Calculated properties

A defect pair of an indium atom occupying a gallium lattice site and a magnesium atom occupying a gallium lattice site in beta-gallium(III) oxide (charge +1, spin 1, on the Ga site with 6 O at a mean 2.00 Å and the Ga site with 6 O at a mean 2.00 Å, about C1 symmetry, nucleus: Ga with 6 O at 1.93 to 2.10 Å, 4.93 Å from the atom with the most spin) was studied in HSE06 hybrid DFT (remark: the isotropic part lacks core polarization), where its smallest-magnitude principal value of the ⁶⁹Ga hyperfine tensor equals -19.9 MHz, its gallium-69 hyperfine parameter along the principal axis of second-strongest coupling equals -20.4 MHz and its ⁶⁹Ga principal hyperfine coupling constant (largest in magnitude) equals -20.7 MHz.
A defect pair of a nitrogen atom occupying an arsenic lattice site and a selenium atom occupying an arsenic lattice site in cubic gallium arsenide (charge 0, spin 1/2, about Cs symmetry, nucleus: Ga with 4 As at 2.45 to 2.47 Å, 4.31 Å from the atom with the most spin, mean of 2 alike) was studied in HSE06 hybrid DFT (remark: this charge is never the stable one; the cell is far too small for this state; rough, as it's sensitive to the k-mesh; the isotropic part lacks core polarization), where its smallest-magnitude principal value of the ⁶⁹Ga hyperfine tensor equals 188 MHz, its gallium-69 hyperfine parameter along the principal axis of second-strongest coupling equals 190 MHz and its ⁶⁹Ga principal hyperfine coupling constant (largest in magnitude) equals 199 MHz.
A defect pair of a gallium atom occupying a hafnium lattice site and a lanthanum atom occupying a zirconium lattice site in ordered Hf0.5Zr0.5O2 [Pc] (polar orthorhombic phase, Hf and Zr in alternate (001) planes, charge -1, spin 1/2, about C1 symmetry, nucleus: Ga with 5 O at 1.89 to 2.10 Å, part of the defect, 2.69 Å from the atom with the most spin) was studied in HSE06 hybrid DFT (remark: this charge is never the stable one; the isotropic part lacks core polarization), where its smallest-magnitude principal value of the ⁶⁹Ga hyperfine tensor equals -28.6 MHz, its gallium-69 hyperfine parameter along the principal axis of second-strongest coupling equals -29.2 MHz and its ⁶⁹Ga principal hyperfine coupling constant (largest in magnitude) equals -29.6 MHz.
A defect pair of a carbon atom occupying an oxygen lattice site and a gallium atom occupying an aluminum lattice site in corundum (aluminum oxide) (charge 0, spin 1, about C1 symmetry, nucleus: Ga with 1 C at 1.90 Å and 5 O at 1.90 to 2.11 Å, part of the defect, 1.9 Å from the atom with the most spin) was studied in HSE06 hybrid DFT (remark: the isotropic part lacks core polarization), where its smallest-magnitude principal value of the ⁶⁹Ga hyperfine tensor equals -29.3 MHz, its gallium-69 hyperfine parameter along the principal axis of second-strongest coupling equals -46.1 MHz and its ⁶⁹Ga principal hyperfine coupling constant (largest in magnitude) equals -51.1 MHz.